Calculated properties

PET-OMat-S (machine-learned potential) gives Magnéli phase Ti9O17 ((010) plane strained biaxially by +2%) an energy relative to the unstrained cell of 8.367 meV/atom and a mean in-plane stress, positive in tension of 5.929 GPa.
WC predicts that rhombohedral CrVO2 [R-3m, rhombohedral] (two-up, one-down spin sequence) has a net moment of 0.21 μB per atom.